With ωB97X-D3(BJ), we obtain for gaseous SnCl3(hfac) (name: trichloro(hexafluoroacetylacetonato)tin) a Hirshfeld partial charge on tin of 0.61 e, a lowest Hirshfeld (stockholder) charge at any one chlorine centre of -0.18 e, a most positive stockholder (Hirshfeld) charge of any Cl atom of -0.16 e and a Hirshfeld charge on the hexafluoroacetylacetonate (hfac) ligand of -0.12 e.